First-principles data

We ran r²SCAN on triclinic B1 Be1 Li1 O3 (P-1) (300 K) and found that its median speed (heat carriers along the worst direction) is 2.6 km/s and its median lifetime (heat carriers along the worst direction) is 13 ps. When orthorhombic As2 Ga1 K2 Na1 (Ibam) (300 K) is calculated with r2SCAN+rVV10, the median speed (heat carriers along the best direction) is 1.5 km/s and the median lifetime (heat carriers along the best direction) is 7.4 ps. We ran r²SCAN on orthorhombic N3 W1 Y1 (Ama2) (600 K) and found that its median speed (heat carriers along the worst direction) is 2.0 km/s and its median lifetime (heat carriers along the worst direction) is 5.3 ps. When O3-type NaCrS2 (600 K) is calculated with r²SCAN, the median speed (heat carriers along the worst direction) is 1.8 km/s and the median lifetime (heat carriers along the worst direction) is 3.4 ps.